compound & symmetry & case & method & remark & result \\
\hline
Ta2InSe2S2 & Imm2 & - & DFT (r2SCAN) & - & density of states within about 0.2 eV of the Fermi level 0.356 states/eV per atom \\
Ca2Pd6Sn & P-3m1 & (0001) surface, 6.0 Å film & TM & - & density of states within about 0.2 eV of the Fermi level 0.287 states/eV per atom \\
Sr-Zn compound SrZn3 & R-3m, no. 166 & (11-20) slab, film 8.6 angstroms in thickness & DFT-LDA & - & density of states within about 0.2 eV of the Fermi level 0.500 states/eV per atom \\
Zr-Zn compound Zr2Zn3 & Fdd2, no. 43 & - & r2SCAN+SOC & - & density of states within about 0.2 eV of the Fermi level 0.870 states/eV per atom \\
magnesium manganese germanide MgMnGe & P4/nmm, no. 129 & (100) slab, film 7.7 angstroms in thickness & DFT-LDA & - & density of states within about 0.2 eV of the Fermi level 0.750 states/eV per atom; spin polarisation near the Fermi level -17.72 %; largest spin moment on one atom 3.268 μB \\
Sc-Fe-Zn compound Sc5FeZn4 & P4/mmm, no. 123 & (110) slab, film 6.8 angstroms in thickness & HSE12 & - & density of states within about 0.2 eV of the Fermi level 0.433 states/eV per atom; spin polarisation near the Fermi level -4.91 %; largest spin moment on one atom 2.789 μB \\
anticotunnite Mg2Si(001) surface & - & film 16.0 angstroms in thickness & r2SCAN+D4 & - & density of states within about 0.2 eV of the Fermi level 0.143 states/eV per atom \\
nickel silicide Ni5Si2 & Cccm, no. 66 & (110) slab, film 10.0 angstroms in thickness & r2SCAN+rVV10 & - & density of states within about 0.2 eV of the Fermi level 0.678 states/eV per atom \\
CaPtGeSi2(100) surface & I4mm, no. 107 & film 10.7 angstroms in thickness & DFT (PBEsol) & - & density of states within about 0.2 eV of the Fermi level 0.354 states/eV per atom \\
Mo-Fe-Pt-Ni compound MoFePtNi & - & thin (100)-oriented layer, ≈7 Å thick, Fe → Cr substitution at the outermost Fe sites & DFT (r2SCAN) & doubtful & density of states within about 0.2 eV of the Fermi level 0.869 states/eV per atom; spin polarisation near the Fermi level -2.93 %; largest spin moment on one atom 3.603 μB \\
hafnium titanium tantalum nitride Hf3Ti2TaN6 & C2/m, no. 12 & (010) slab, film 9.3 angstroms in thickness & hybrid DFT (HSE06) & - & density of states within about 0.2 eV of the Fermi level 0.302 states/eV per atom \\
uranium copper antimonide UCuSb2 & P4/nmm, no. 129 & - & v2-sregTM & - & density of states within about 0.2 eV of the Fermi level 1.004 states/eV per atom; spin polarisation near the Fermi level 74.38 %; largest spin moment on one atom 2.314 μB \\
Au-Ag-Sn compound AuAgSn2 & P21/m, no. 11 & (001) slab, film 14.1 angstroms in thickness & DFT (PBEsol) & doubtful & density of states within about 0.2 eV of the Fermi level 0.359 states/eV per atom \\
Co-Au-Cu-Sn compound Co2AuCu3Sn6 & P312, no. 149 & (11-20) slab, film 3.5 angstroms in thickness & DFT (r2SCAN) & - & density of states within about 0.2 eV of the Fermi level 0.758 states/eV per atom \\
Au-Bi compound Au2Bi3 & P63/mmc, no. 194 & - & DFT-LDA & doubtful & density of states within about 0.2 eV of the Fermi level 0.454 states/eV per atom \\
α-WB & I41/amd, no. 141 & - & DFT (PBEsol) & - & density of states within about 0.2 eV of the Fermi level 0.305 states/eV per atom \\